DFT results

clean Si(111)-2×2 with adatoms, reaction H2O(g) → OH* + H* (dissociative adsorption; OH goes to the Si adatom and H to the Si rest atom) at an adatom and the nearest rest atom (bare Si and bare Si), lateral cell size 1.54 nm² by transition-state theory on rev-vdW-DF2//r2SCAN+rVV10 (remark: r2SCAN+rVV10 missed its lab check on barriers) -> log10 of the pseudo-first-order rate constant (s⁻¹) for reaction of a free site with the gas at 1 Torr and 400 °C 3.7, log10 of the pseudo-first-order rate constant (s⁻¹) for reaction of a free site with the gas at 1 Torr and 600 °C 3.4, log10 of the pseudo-first-order rate constant (s⁻¹) for reaction of a free site with the gas at 1 Torr and 800 °C 3.2, log10 of the pseudo-first-order rate constant (s⁻¹) for reaction of a free site with the gas at 1 Torr and 1000 °C 3.1, log10 surface reaction rate constant (s⁻¹, from the adsorbed state, 400 °C) 11.0, log10 surface reaction rate constant (s⁻¹, from the adsorbed state, 600 °C) 11.0
α-cristobalite SiO2(101) slab terminated by 4.9 single Si–OH groups per nm² of surface, etch step (*O)SiF3 + SF4(g) → *OSF3 + SiF4(g) (SF4 breaking the last Si-O back bond; once the site has reacted with 2 HF), 1.63 nm² slab model by transition-state theory on RPBE//r2SCAN+rVV10 (remark: r2SCAN+rVV10 missed its lab check on barriers) -> log₁₀[r(1 Torr, 25 °C)/s⁻¹] for reaction from the gas phase (r per free site) -33.7, log₁₀[r(1 Torr, 250 °C)/s⁻¹] for reaction from the gas phase (r per free site) -19.8, log₁₀[r(1 Torr, 600 °C)/s⁻¹] for reaction from the gas phase (r per free site) -12.2